Rh4Mn3Mg in No. 47
functional: r2SCAN
logarithmic volume derivative of the magnetic moment: 0.46
bulk modulus: 163 GPa

NiFe4Zr in No. 216
functional: r2SCAN
logarithmic volume derivative of the magnetic moment: 0.79
bulk modulus: 162 GPa

Ga3Ir4Mn in No. 47
functional: r2SCAN
logarithmic volume derivative of the magnetic moment: 0.42
bulk modulus: 239 GPa

Mn2Ti3W(PO4)6 in R3
functional: r2SCAN+U
logarithmic volume derivative of the magnetic moment: 0.11
bulk modulus: 127 GPa